Simulation summary

Compound  Symmetry  System  Method  Cell volume per atom [A^3/atom]
KCrAs2S7  C2, monoclinic  +1.6% biaxial strain in the (001) plane  SevenNet-0 (machine-learned potential)  27.5
HfSn3S8  R-3m, rhombohedral  -  DFT-PBEsol  23.0
Hf2AuCuSi4  P-4m2, tetragonal  +0.8% biaxial strain in the (110) plane  DFT-PBEsol  15.7
TlInSSe  P4/mmm, tetragonal  at 1 GPa  DFT-PBEsol  24.1